Computed values

compound  space group  system  functional  calculated electronic band gap [eV]
Al3CoIrRh  P4mm  (110) face, slab thickness = 8.3 Å  PBEsol+DMFT  0.00